Relaxed structures from a DFT study of interstitial H near the interface of Al2O3 on In-terminated InAs(001)

They can include metastable forms and reference structures, such as a clean host or a free molecule. Learned potentials proposed many of the starting structures, and made any amorphous part.

A periodic cell (Al62As40H3In48O104, charge +1), relaxed in r2SCAN:
257
Lattice="12.2171 0 0 0 12.2171 0 -0.1269 -0.2775 28.9809" pbc="T T T"
In 3.317 5.471 0.023
O 10.645 10.632 0.196
In 2.69 0.157 0.338
In 8.969 6.136 0.546
In 6.349 8.778 0.495
In 6.17 2.972 0.611
In 12.014 8.97 0.564
In 9.025 0.009 0.694
As 1.412 4.222 1.434
As 4.488 7.349 1.629
As 1.521 10.555 1.817
As 4.415 1.481 1.858
As 10.766 1.465 1.96
As 7.46 10.626 1.969
As 7.568 4.577 2.097
As 10.609 7.434 2.075
In 0.116 5.841 3.233
In 3.083 8.987 3.248
In 2.879 3.026 3.33
In 9.198 3.029 3.443
In 9.083 9.093 3.445
In 0.028 12.06 3.416
In 5.929 12.163 3.442
In 5.928 6.051 3.471
As 1.537 7.467 4.792
As 1.489 1.431 4.914
As 7.59 1.441 4.86
As 4.428 4.466 4.926
As 10.757 4.507 4.92
As 7.531 7.563 4.924
As 4.496 10.52 4.894
As 10.654 10.584 4.925
In 6.035 2.941 6.399
In 9.114 6.012 6.376
In 12.185 8.968 6.362
In 2.996 12.088 6.411
In 9.082 12.111 6.424
In 12.168 2.912 6.461
In 2.972 6.015 6.478
In 6.054 9.073 6.478
As 4.536 1.387 7.932
As 7.578 4.479 7.896
As 10.632 7.495 7.932
As 1.455 10.547 7.89
As 10.599 1.416 7.952
As 1.451 4.454 7.979
As 4.549 7.516 7.975
As 7.572 10.603 7.987
In 3.032 9.096 9.436
In 12.131 12.062 9.42
In 6.048 -0.088 9.53
In 2.993 2.907 9.459
In 9.065 2.956 9.462
In 12.086 5.924 9.499
In 6.065 5.955 9.496
In 9.097 9.02 9.464
As 1.503 7.488 10.84
As 1.421 1.385 10.961
As 7.564 1.474 11.04
As 4.54 4.38 10.994
As 7.592 7.484 11.014
As 4.491 10.62 11.032
As 10.626 10.559 10.96
As 10.569 4.399 11.079
In 2.959 5.954 12.39
In 0.031 9.011 12.352
In 9.11 -0.107 12.476
In 6.022 9.017 12.497
In 2.962 -0.03 12.556
In 12.101 2.812 12.569
In 9.102 5.995 12.622
In 6.018 2.918 12.655
As 4.379 7.511 13.905
As 10.831 7.515 13.899
As 7.493 10.667 13.928
As 1.439 4.433 13.962
As 1.407 10.582 13.966
As 10.652 1.234 14.192
As 4.46 1.391 14.216
As 7.465 4.54 14.202
In 9.205 9.163 15.155
In 8.773 2.598 15.381
In 3.176 3.284 15.52
In -0.007 5.94 15.518
In 2.919 9.143 15.514
In 5.714 6.003 15.626
H 8.225 7.721 15.644
In 11.999 11.669 15.72
In 5.886 11.874 15.713
O 7.196 1.328 16.006
O 4.722 10.089 16.12
O 10.99 9.902 16.267
O 3.998 5.007 16.505
O 10.843 5.116 16.715
O 6.364 7.539 16.925
O 1.367 6.694 16.993
O 3.75 7.699 17.132
O 1.169 0.061 17.225
Al 5.142 8.759 17.21
O 2.372 2.604 17.331
O 8.269 9.82 17.252
O 8.923 2.672 17.429
O 1.727 9.62 17.477
Al 3.017 6.091 17.576
O 9.728 7.732 17.591
Al 7.936 8.078 17.564
Al 9.771 5.952 17.726
Al 7.242 1.353 17.774
O 11.445 1.779 17.796
O 8.122 5.341 17.836
O 5.991 0.073 17.94
Al 0.914 1.673 17.92
Al 10.736 9.188 17.854
Al 1.321 8.063 18.125
O 8.643 0.46 18.447
Al 1.834 11.134 18.389
Al 8.649 10.952 18.523
Al 8.194 3.779 18.576
O 5.675 9.618 18.608
Al 9.966 1.751 18.71
O 6.703 2.786 18.733
O 10.409 10.654 18.802
O 2.595 4.861 18.948
O 11.991 8.451 18.921
O 3.4 11.466 18.943
Al 2.922 3.122 18.952
Al 5.079 11.233 18.99
O 2.413 7.344 19.308
O 7.548 7.72 19.296
O 5.48 5.124 19.428
O 10.028 5.891 19.465
O 1.584 2.109 19.587
O 9.187 3.045 19.869
Al 6.367 6.501 19.855
O 0.759 11.514 19.884
Al 5.767 3.537 20.038
O 8.017 10.229 19.956
O 4.209 2.625 20.085
Al 6.555 9.153 20.182
Al 11.166 11.508 20.151
O 10.59 0.933 20.312
O 0.227 6.175 20.349
Al 1.937 5.688 20.417
O 5.258 7.811 20.359
O 11.537 3.381 20.481
Al 11.127 5.029 20.513
Al 3.547 7.906 20.535
Al 11.629 7.816 20.569
Al 9.064 6.605 20.821
O 5.528 10.781 20.767
Al 0.827 2.782 21.024
O 9.882 8.155 20.958
O 7.459 6.049 21.196
O 2.958 9.401 21.253
Al 1.511 -0.075 21.416
Al 10.074 2.393 21.363
Al 8.913 9.728 21.424
O 3.08 6.509 21.503
O 10.591 10.533 21.528
O 3.268 0.073 21.634
Al 4.203 1.633 21.637
O 6.669 3.565 21.567
O 1.715 4.212 21.565
O 5.901 1.067 21.666
O 10.11 5.509 21.855
O 7.334 8.804 21.919
Al 4.068 10.647 21.914
O 0.276 8.269 21.989
O 0.808 1.392 22.101
Al 6.578 11.714 22.239
O 8.749 1.67 22.353
O 8.261 11.148 22.365
Al 1.649 9.326 22.537
O 0.827 10.922 22.477
Al 7.049 2.158 22.597
Al 7.069 5.127 22.662
O 3.804 2.686 22.937
O 10.963 2.978 22.934
O 5.266 5.151 22.982
Al 4.031 6.4 22.954
Al 11.4 10.764 23.103
O 4.804 7.917 23.201
O 5.336 10.916 23.174
Al 1.506 4.557 23.343
Al 8.964 0.196 23.447
O 0.135 5.594 23.415
Al 6.522 8.166 23.365
O 10.836 0.219 23.512
O 8.441 4.333 23.492
Al 12.056 1.693 23.642
Al 10.448 4.938 23.556
O 2.986 10.376 23.62
O 7.139 0.555 23.797
Al -0.006 7.417 23.764
Al 4.776 3.72 23.905
O 7.21 6.61 23.896
O 1.741 8.22 23.886
O 2.84 5.562 24.034
O 6.321 2.83 24.179
O 10.473 6.728 24.249
O 11.446 9.392 24.211
O 1.068 3.12 24.269
Al 4.239 11.305 24.445
O 6.603 9.083 24.964
O 8.938 11.349 24.971
O 4.49 0.674 25.073
Al 8.334 3.612 25.085
Al 2.661 9.165 25.084
O 0.636 0.871 25.237
Al 6.469 1.271 25.325
O 10.064 4.14 25.314
O 4.496 4.499 25.546
Al 7.492 10.485 25.538
Al 3.402 5.934 25.711
Al 7.285 6.336 25.655
O 0.259 7.503 25.715
O 3.558 7.737 25.794
O 4.217 10.142 25.782
O 8.166 2.008 25.882
Al 1.314 2.436 25.868
Al 11.952 9.271 25.925
Al 10.537 6.879 25.982
O 1.419 10.121 26.034
O 7.244 4.594 26.125
Al 5.207 8.428 26.148
O 6.458 11.736 26.247
O 8.752 7.029 26.317
Al 0.688 11.767 26.426
O 5.869 6.86 26.497
O 11.382 10.908 26.476
Al 9.702 11.207 26.567
Al 4.099 1.374 26.652
O 5.652 2.223 26.741
O 2.754 2.357 26.756
Al 5.662 4.022 26.766
Al 10.896 4.019 26.841
O 0.157 3.088 26.999
O 2.291 5.622 27.046
O 10.66 8.425 27.03
O 8.448 9.973 26.966
O 11.408 5.687 27.074
Al 5.114 10.963 27.116
Al 0.766 6.566 27.173
Al 8.923 8.374 27.46
Al 8.736 1.831 27.569
O 9.541 0.276 27.688
O 5.544 9.379 27.701
O 4.043 -0.052 27.754
O 0.932 0.325 28.026
O 10.024 2.963 27.951
H 9.055 5.143 28.003
O 5.045 4.259 28.402
O 1 7.575 28.521
In 11.958 2.084 28.829
H 11.138 10.972 28.762
O 7.602 1.526 28.871
O 8.094 7.8 28.884

A periodic cell (Al62As40H3In48O104, charge +1), relaxed in r2SCAN:
257
Lattice="12.2171 0 0 0 12.2171 0 -0.1269 -0.2775 28.9809" pbc="T T T"
In 3.266 5.476 -0.002
O 10.109 9.891 0.08
In 2.694 0.16 0.319
In 6.295 8.728 0.477
In 12.031 8.859 0.517
In 6.117 2.998 0.6
In 8.941 6.113 0.558
In 8.818 0.117 0.679
H 9.62 9.734 0.898
As 1.397 4.181 1.434
As 4.438 7.32 1.633
As 1.443 10.545 1.747
As 4.416 1.449 1.863
As 10.725 1.386 1.917
As 7.423 10.579 1.986
As 7.55 4.544 2.109
As 10.617 7.366 2.115
In 2.998 8.961 3.209
In 2.86 2.987 3.326
In 0.102 5.764 3.263
In 9.184 2.966 3.43
In 12.197 12.016 3.413
In 5.888 6.013 3.462
In 9.068 9.017 3.505
In 5.903 12.126 3.471
As 1.508 7.43 4.796
As 1.458 1.388 4.899
As 7.568 1.407 4.871
As 4.401 4.43 4.929
As 10.726 4.44 4.929
As 7.484 7.511 4.942
As 4.434 10.475 4.872
As 10.63 10.549 4.947
In 6.014 2.915 6.405
In 9.095 5.967 6.381
In 12.17 8.932 6.376
In 2.967 12.057 6.409
In 9.059 12.083 6.44
In 12.151 2.865 6.471
In 2.956 5.99 6.482
In 6.008 9.051 6.473
As 4.512 1.357 7.928
As 7.558 4.447 7.905
As 10.61 7.46 7.933
As 1.438 10.518 7.899
As 10.582 1.381 7.967
As 1.433 4.424 7.976
As 4.529 7.488 7.983
As 7.541 10.57 7.984
In 3.019 9.074 9.446
In 12.119 12.034 9.434
In 2.98 2.884 9.46
In 9.054 2.932 9.472
In 6.054 5.935 9.504
In 12.074 5.897 9.502
In 9.077 8.993 9.462
In 6.03 12.107 9.531
As 1.491 7.464 10.842
As 1.412 1.365 10.965
As 7.55 1.451 11.042
As 4.529 4.358 10.995
As 7.58 7.464 11.02
As 10.609 10.53 10.961
As 4.48 10.6 11.039
As 10.559 4.379 11.084
In 2.957 5.939 12.395
In 0.025 8.993 12.356
In 6.018 9.004 12.506
In 9.103 12.092 12.478
In 2.956 -0.044 12.563
In 12.098 2.799 12.575
In 9.099 5.982 12.628
In 6.012 2.904 12.659
As 4.379 7.496 13.911
As 10.828 7.501 13.904
As 7.489 10.655 13.935
As 1.438 4.421 13.966
As 1.404 10.566 13.969
As 10.649 1.219 14.189
As 4.454 1.382 14.221
As 7.46 4.53 14.202
In 9.208 9.156 15.162
In 8.776 2.592 15.377
In 3.183 3.285 15.526
In 0.003 5.937 15.522
In 2.926 9.136 15.519
In 5.724 6.002 15.64
H 8.231 7.714 15.646
In 12.005 11.669 15.725
In 5.888 11.875 15.72
O 7.199 1.328 16.006
O 4.729 10.087 16.119
O 10.996 9.901 16.265
O 4.004 5.009 16.509
O 10.868 5.113 16.732
O 6.376 7.542 16.93
O 1.379 6.704 16.988
O 3.765 7.701 17.133
O 1.181 0.068 17.22
Al 5.155 8.763 17.214
O 2.38 2.61 17.336
O 8.286 9.816 17.26
O 8.929 2.672 17.424
O 1.736 9.625 17.474
Al 3.026 6.098 17.579
O 9.74 7.732 17.591
Al 7.948 8.072 17.575
Al 9.786 5.953 17.73
Al 7.25 1.36 17.775
O 11.453 1.777 17.791
O 8.137 5.344 17.819
O 6 0.078 17.941
Al 0.922 1.678 17.924
Al 10.739 9.194 17.855
Al 1.324 8.07 18.124
O 8.651 0.465 18.447
Al 1.846 11.14 18.384
Al 8.659 10.957 18.526
Al 8.204 3.785 18.57
O 5.692 9.625 18.609
Al 9.975 1.756 18.708
O 6.713 2.795 18.732
O 10.42 10.664 18.8
O 2.604 4.871 18.95
O 11.998 8.461 18.92
O 3.412 11.472 18.934
Al 2.93 3.132 18.956
Al 5.09 11.239 18.994
O 2.422 7.355 19.303
O 7.562 7.72 19.308
O 5.501 5.136 19.431
O 10.025 5.894 19.471
O 1.591 2.119 19.59
O 9.197 3.051 19.863
Al 6.375 6.513 19.879
O 0.772 11.528 19.876
Al 5.784 3.549 20.043
O 8.029 10.235 19.959
O 4.222 2.641 20.085
Al 11.18 11.519 20.149
Al 6.566 9.165 20.192
O 10.604 0.944 20.309
O 0.235 6.188 20.344
Al 1.945 5.7 20.417
O 5.267 7.826 20.361
O 11.546 3.398 20.473
Al 11.134 5.045 20.52
Al 3.556 7.921 20.531
Al 11.639 7.829 20.572
Al 9.07 6.623 20.824
O 5.541 10.792 20.767
Al 0.833 2.798 21.028
O 9.893 8.171 20.955
O 7.468 6.077 21.224
O 2.972 9.42 21.244
Al 1.528 -0.055 21.406
Al 10.089 2.406 21.359
Al 8.926 9.742 21.429
O 3.094 6.522 21.496
O 10.604 10.546 21.527
O 3.285 0.091 21.624
Al 4.221 1.648 21.635
O 6.687 3.586 21.571
O 1.723 4.227 21.566
O 5.92 1.085 21.656
O 10.125 5.537 21.863
O 7.35 8.816 21.931
Al 4.081 10.662 21.919
O 0.29 8.283 21.985
O 0.825 1.406 22.101
Al 6.594 11.734 22.237
O 8.766 1.687 22.351
O 8.275 11.167 22.362
Al 1.659 9.344 22.521
O 0.842 10.94 22.465
Al 7.068 2.177 22.594
Al 7.09 5.155 22.69
O 3.835 2.7 22.938
O 10.983 2.991 22.926
Al 4.044 6.419 22.948
O 5.287 5.177 22.981
Al 11.418 10.781 23.098
O 4.826 7.93 23.193
O 5.353 10.94 23.173
Al 1.515 4.575 23.346
Al 8.979 0.214 23.446
O 0.145 5.612 23.417
Al 6.543 8.17 23.381
O 10.852 0.233 23.508
O 8.468 4.356 23.493
Al 12.07 1.708 23.642
Al 10.453 4.961 23.567
O 3.004 10.406 23.61
O 7.151 0.581 23.788
Al 0.022 7.431 23.778
Al 4.8 3.743 23.901
O 1.781 8.238 23.86
O 2.858 5.575 24.025
O 7.24 6.63 23.953
O 6.354 2.863 24.183
O 11.481 9.408 24.202
O 1.082 3.136 24.27
O 10.483 6.744 24.275
Al 4.257 11.329 24.443
O 6.597 9.096 24.969
O 8.948 11.376 24.969
O 4.521 0.698 25.073
Al 8.334 3.637 25.085
Al 2.68 9.184 25.072
O 0.639 0.891 25.241
Al 6.483 1.285 25.321
O 10.072 4.141 25.316
O 4.525 4.521 25.536
Al 7.514 10.481 25.54
Al 3.431 5.951 25.698
Al 7.339 6.403 25.734
O 0.346 7.518 25.694
O 3.574 7.755 25.789
O 4.225 10.166 25.778
O 8.178 2.021 25.873
Al 1.325 2.454 25.871
Al 11.99 9.285 25.913
Al 10.51 6.91 26.005
O 1.441 10.147 26.028
O 7.277 4.632 26.151
Al 5.219 8.441 26.155
O 6.479 11.745 26.248
O 8.781 7.111 26.447
Al 0.689 11.784 26.43
O 5.869 6.873 26.528
O 11.392 10.917 26.494
Al 4.119 1.403 26.647
Al 9.713 11.213 26.564
O 5.672 2.253 26.743
O 2.776 2.387 26.744
Al 10.908 4.029 26.839
Al 5.682 4.059 26.765
O 8.474 9.966 26.933
O 0.176 3.111 27.009
O 2.308 5.6 27.01
O 11.417 5.7 27.05
O 10.763 8.431 26.999
Al 0.786 6.547 27.13
Al 5.125 10.982 27.109
Al 8.744 1.833 27.546
O 9.498 0.25 27.719
Al 9.072 8.497 27.683
O 5.53 9.399 27.71
O 4.064 -0.025 27.751
O 10.047 2.935 27.935
O 0.972 0.37 28.006
H 9.115 5.088 28.045
O 5.029 4.278 28.396
O 1.052 7.441 28.56
O 7.578 1.563 28.848
In 11.957 2.059 28.815
O 8.018 7.725 28.915

A periodic cell (Al62As40H3In48O104, charge -1), relaxed in r2SCAN:
257
Lattice="12.2171 0 0 0 12.2171 0 -0.1269 -0.2775 28.9809" pbc="T T T"
In 3.288 5.454 0.05
In 11.917 8.975 0.499
In 8.955 6.16 0.621
In 6.314 8.816 0.559
In 6.123 2.995 0.731
In 9.298 11.787 0.673
H 2.207 11.293 1.123
As 1.383 4.223 1.496
As 4.46 7.348 1.674
As 4.453 1.352 1.897
As 10.689 1.375 1.946
As 1.316 10.453 2.01
As 7.447 10.626 2.054
As 7.553 4.608 2.169
As 10.641 7.424 2.153
In 2.955 2.987 3.282
In 0.184 5.864 3.281
In 3.047 8.94 3.327
In 9.157 2.976 3.444
In 6.001 0.007 3.534
In 5.919 6.074 3.534
In 9.071 9.057 3.463
In 12.2 12.154 3.533
As 10.752 4.478 4.907
As 1.517 7.481 4.924
As 4.513 10.521 4.91
As 7.633 1.45 4.999
As 1.53 1.478 4.964
As 4.412 4.464 4.967
As 7.534 7.563 4.998
As 10.629 10.581 4.978
In 6.026 2.964 6.44
In 9.127 5.968 6.378
In 12.175 9.006 6.426
In 3.005 12.073 6.423
In 12.161 2.931 6.479
In 2.98 6.01 6.532
In 6.039 9.079 6.512
In 9.119 12.104 6.509
As 7.582 4.483 7.948
As 1.463 10.568 7.949
As 4.532 1.384 7.964
As 10.635 1.422 8.018
As 1.449 4.449 8.027
As 4.561 7.512 8.032
As 10.62 7.481 7.957
As 7.567 10.599 8.037
In 2.993 2.897 9.483
In 9.073 2.955 9.485
In 12.084 5.929 9.519
In 6.078 5.958 9.535
In 9.093 9.004 9.483
In 3.039 9.1 9.46
In 12.159 12.079 9.476
In 6.049 -0.083 9.555
As 1.507 7.49 10.863
As 1.442 1.392 11.021
As 4.547 4.372 11.02
As 10.631 10.552 10.977
As 7.572 1.475 11.069
As 10.575 4.398 11.109
As 7.6 7.483 11.06
As 4.497 10.622 11.065
In 2.963 5.948 12.396
In 0.039 9.015 12.365
In 9.121 -0.112 12.484
In 6.026 9.019 12.518
In 2.982 -0.032 12.587
In 12.109 2.821 12.591
In 9.114 5.991 12.642
In 6.025 2.916 12.673
As 4.387 7.499 13.916
As 10.851 7.506 13.912
As 7.501 10.669 13.942
As 1.452 4.433 13.982
As 1.42 10.579 13.981
As 10.663 1.231 14.201
As 4.473 1.393 14.245
As 7.475 4.539 14.219
In 9.214 9.152 15.139
In 8.788 2.598 15.379
In 3.19 3.288 15.534
In 0.01 5.939 15.529
In 2.933 9.13 15.514
In 5.723 5.995 15.636
H 8.235 7.713 15.631
In 12.009 11.672 15.721
In 5.897 11.874 15.721
O 7.217 1.326 16.005
O 4.736 10.084 16.113
O 11.004 9.896 16.245
O 4.014 5.005 16.526
O 10.874 5.103 16.734
O 6.383 7.542 16.913
O 1.393 6.696 16.985
O 3.773 7.696 17.139
O 1.18 0.063 17.225
Al 5.16 8.758 17.206
O 8.308 9.805 17.248
O 2.385 2.6 17.339
O 8.941 2.663 17.428
O 1.752 9.618 17.478
Al 3.035 6.094 17.596
O 9.739 7.714 17.58
Al 7.952 8.066 17.561
Al 9.787 5.939 17.729
Al 7.268 1.352 17.77
O 11.464 1.786 17.791
O 8.14 5.326 17.818
Al 10.735 9.183 17.827
O 6.023 0.069 17.938
Al 0.93 1.671 17.934
Al 1.336 8.061 18.118
O 8.666 0.454 18.442
Al 1.86 11.136 18.38
Al 8.671 10.946 18.516
Al 8.215 3.772 18.575
O 5.706 9.623 18.592
Al 9.988 1.747 18.707
O 6.726 2.781 18.728
O 10.434 10.656 18.777
O 11.991 8.434 18.877
O 3.429 11.49 18.9
Al 2.936 3.121 18.956
O 2.607 4.856 18.954
Al 5.102 11.233 18.987
O 2.428 7.332 19.297
O 7.56 7.704 19.288
O 5.504 5.119 19.415
O 10.025 5.871 19.471
O 1.598 2.117 19.599
O 9.214 3.04 19.862
Al 6.381 6.495 19.865
O 8.036 10.209 19.936
O 0.786 11.516 19.869
Al 5.787 3.534 20.033
O 4.233 2.62 20.065
Al 11.192 11.5 20.134
Al 6.567 9.147 20.175
O 10.615 0.925 20.296
O 0.23 6.153 20.307
O 5.269 7.809 20.324
Al 1.941 5.682 20.422
O 11.559 3.371 20.491
Al 11.134 5.015 20.519
Al 11.627 7.796 20.52
Al 3.564 7.894 20.532
Al 9.073 6.59 20.836
O 5.544 10.772 20.752
O 9.888 8.14 20.936
Al 0.855 2.796 21.05
O 7.464 6.055 21.216
O 2.978 9.414 21.189
Al 1.536 -0.072 21.408
Al 10.099 2.38 21.361
Al 8.926 9.715 21.409
O 6.698 3.573 21.55
O 3.099 6.495 21.491
O 10.602 10.515 21.487
O 3.294 0.068 21.604
O 5.927 1.065 21.622
Al 4.229 1.624 21.62
O 1.73 4.23 21.584
O 10.122 5.502 21.86
O 0.308 8.28 21.883
O 7.35 8.792 21.914
Al 4.084 10.628 21.92
O 0.825 1.386 22.096
Al 6.595 11.714 22.217
O 8.769 1.659 22.326
O 8.276 11.146 22.324
Al 1.65 9.317 22.447
O 0.839 10.92 22.451
Al 7.075 2.157 22.569
Al 7.083 5.13 22.691
O 3.841 2.702 22.894
O 10.973 2.958 22.936
O 5.283 5.155 22.992
Al 4.032 6.399 22.96
O 4.815 7.919 23.121
Al 11.408 10.728 23.064
O 5.381 10.886 23.158
Al 8.968 0.174 23.432
Al 1.54 4.606 23.379
O 0.144 5.615 23.394
Al 6.522 8.151 23.36
O 10.83 0.178 23.472
O 8.469 4.341 23.5
Al 12.053 1.671 23.624
Al 10.434 4.943 23.579
O 3.026 10.378 23.56
O 7.148 0.564 23.745
Al 0.012 7.422 23.784
O 1.776 8.215 23.772
Al 4.799 3.709 23.903
O 7.219 6.611 23.928
O 6.372 2.846 24.139
O 2.887 5.593 24.078
O 11.455 9.301 24.096
O 1.112 3.144 24.257
O 10.452 6.696 24.28
Al 4.276 11.284 24.427
O 4.471 0.702 24.911
O 8.871 11.33 24.945
O 6.533 9.041 24.968
Al 2.602 9.179 25.023
Al 8.328 3.617 25.102
O 0.589 0.895 25.162
Al 6.522 1.267 25.287
O 10.057 4.145 25.336
Al 7.435 10.445 25.528
O 4.478 4.401 25.552
O 0.394 7.531 25.647
Al 7.227 6.365 25.711
Al 1.282 2.432 25.846
Al 3.578 5.991 25.772
O 3.484 7.812 25.77
Al 11.917 9.228 25.84
O 4.174 10.176 25.788
O 8.192 1.989 25.865
O 1.354 10.143 25.899
Al 10.362 6.832 26.008
O 7.227 4.603 26.141
Al 5.124 8.459 26.141
O 6.388 11.718 26.181
O 5.613 6.757 26.329
O 11.287 10.873 26.281
Al 0.58 11.736 26.307
Al 4.144 1.341 26.497
O 8.644 7.069 26.462
O 5.654 2.202 26.627
Al 9.636 11.165 26.554
O 2.712 2.199 26.772
Al 5.662 3.969 26.78
Al 10.922 4.025 26.854
O 10.659 8.385 26.86
O 8.368 9.947 26.927
O 0.203 3.136 26.998
O 11.419 5.712 27.02
O 2.372 5.681 27.066
Al 0.794 6.602 27.11
Al 5.063 10.977 27.15
Al 8.703 1.797 27.601
O 4.058 0.041 27.7
O 9.445 0.198 27.725
Al 9.061 8.548 27.73
O 5.5 9.365 27.705
O 0.728 0.238 27.881
O 10.07 2.876 27.902
H 9.201 5.083 28.139
O 5.011 4.217 28.4
O 0.942 7.607 28.485
O 7.498 1.724 28.805
In 11.889 1.968 28.793
In 2.444 1.1 28.878
O 7.984 7.729 28.915
O 10.029 9.726 28.904
